First-principles data

* gaseous BMe3(NCMe)⁺, doublet, cation of: (acetonitrile)trimethylboron: ωB97X-D3(BJ) widest C–B–N angle 112 degrees